Simulation summary

We ran B3LYP-D4/C-PCM with no outer waters on aqueous [Ti(C4H3O6)(OH)2(H2O)]⁻ (distorted octahedral, singlet, ligand bound by 1 alcohol O and 2 carboxyl O, protonated at alcohol O; ligand, in any protonation state: L-tartrate) and found that its bond length from Ti to the ligand's alcohol O is 1.863 Å, its d_min(Ti–O_carboxyl) is 2.104 Å, its longest Ti–O(carboxyl) bond length is 2.120 Å, its shortest distance from Ti to a coordinated hydroxide oxygen is 1.837 Å, its greatest titanium–oxygen distance to coordinated OH⁻ is 1.842 Å and its Ti–O_w bond distance is 2.154 Å.